Hf4Sn2N3 (hafnium tin nitride) in Cmcm | r²SCAN | ΔHf: -1.23 eV/atom
RaCd2As2 in Pnma | r2SCAN+rVV10 | ΔHf: -0.74 eV/atom
Sc2PdCu intermetallic in Fm-3m | r2SCAN+rVV10 | ΔHf: -0.58 eV/atom
Mg2NiO4 (magnesium nickel oxide) in P4122 | r²SCAN | ΔHf: -2.11 eV/atom
MgHfAs2 in Pnnm | r²SCAN | ΔHf: -0.92 eV/atom
Ta6B4C5 in C2/m | r²SCAN | ΔHf: -0.55 eV/atom
Mg2In3Te4 in P-3m1 | r2SCAN+rVV10 | ΔHf: -0.59 eV/atom
SnOF2 in Cmcm | r2SCAN+rVV10 | ΔHf: -2.39 eV/atom
Cs2HfS3 in Cmcm | r2SCAN+rVV10 | ΔHf: -1.78 eV/atom
GaCrS3 (gallium chromium sulfide) in P3c1 | r2SCAN+rVV10 | ΔHf: -0.92 eV/atom
Ag16Mg7PtSi8Se32 in P-42m | HSEsol | ΔHf: -0.56 eV/atom
Ni6OsPt8Zn in I4/mmm | r²SCAN | ΔHf: -0.13 eV/atom